PET-OMAD-S (machine-learned potential) run on BaSrNiBiO6 (I-4m2, no. 119) finished: mixing enthalpy with respect to Fm-3m Ba2NiBiO6 and Fm-3m Sr2NiBiO6 = 5.470 meV/atom